First-principles data

With AM05, we obtain for Na$_{3}$Sb (Pmm2, orthorhombic) a D(E) averaged from about 0.2 eV below to about 0.2 eV above E$_{F}$ of 0.267 states/eV per atom and an average Fermi velocity of 6.498 10⁵ m/s.